fluorite CeO2 by MACE-MPA-0 (machine-learned potential) => lowest optical phonon at the zone centre (negative if imaginary) 242.1 cm⁻¹
LiZnPO4 (space group I-4), -2% uniaxial strain along [001] by PBE => mean electron mass 0.54 m_e
ZrTiTa2Si2 (space group Amm2), at 12 GPa by PET-MAD-S 1.6 (machine-learned potential) => volume 15.5 Å³/atom
GeTe (space group P-6m2) by PBE => density 6.065 g/cm³, mean distance to the nearest neighbour 3.037 Å, lattice constant a 4.019 Å, lattice constant c 3.919 Å, mean distance from the Ge site to its 6 nearest neighbours 3.037 Å; vs experiment: GeTe (rhombohedral, low-temperature, R3m): density 6.2 g/cm³ (experimental density)
PtNi3Al4 (space group Pm) by SevenNet-l3i5 (machine-learned potential) => volume 12.9 Å³/atom
CuFeP (space group P-62m) by vdW-DF => theoretical band gap 0.00 eV
MnHfO2Br2 (space group Pmm2), +3.6% uniaxial strain along [010], other dimensions held by rev-vdW-DF2 => net moment 0.00 μB/atom
Os2MgZn4Ga (space group R-3m) by PBE => lattice constant a 4.357 Å, lattice constant c 21.45 Å, density 10.40 g/cm³, mean distance to the nearest neighbour 2.651 Å
Cs2RbF3 (space group I4/mmm) by SevenNet-l3i5 (machine-learned potential) => volume 27.2 Å³/atom
In2GaAlS6 (space group R3), R3 order with 12% unlike pairs by revPBE+D3(BJ) (remark: doubtful: it includes the strain energy of another functional's geometry) => energy relative to the R3 order with 75% unlike pairs 1.352 meV/atom
HfSnSi2O8 (space group I-4m2) by PBEsol => hole mass (harmonic mean over directions) 2.212 m_e
MgCl2 (space group Fm-3m) by PBE+D3(BJ) => energy relative to the octahedral (1T) structure 314.3 meV/atom